According to LDA, BaSrCaB2O6 (Cm) (remark: doubtful: it includes the strain energy of another functional's geometry) has an alloy formation enthalpy from the C2/m parent compounds Ba2CaB2O6 and Sr2CaB2O6 of 8.984 meV atom⁻¹.